{"formula": "reduced-density amorphous InGaZnO4 (ρ = 5.24 g cm⁻³)", "case": "O atom (bonded to 1 In and 3 Zn; 3.64 Å from the defect) at an O vacancy (charge +2; the missing O was bonded to 2 Ga and 1 Zn; nearest metals Zn at 1.7 Å, Ga at 2.6 Å, Ga at 2.8 Å, Ga at 3.6 Å and Ga at 3.7 Å)", "xc": "HSE06 on r2SCAN geometries", "remark": "such values missed their lab check; a learned potential made the glass; includes a lasting rearrangement of the glass", "¹⁷O QCC (C_Q) [MHz]": 1.59}